| Formula | Case | Functional | Remark | Et − Ev (-1/-2), GaN [eV] |
|---|---|---|---|---|
| P-for-Si substitution at a Si dangling bond with three N back-bonds near the interface of Si₃N₄ on polar GaN surfaces | 5.1 Å into the amorphous Si3N4 from interface 2, the N face, (000-1), of GaN against Si3N4 | TASK | one site in one model; one charge is only metastable; the same calculation in HSE06 missed its lab check | 3.23 |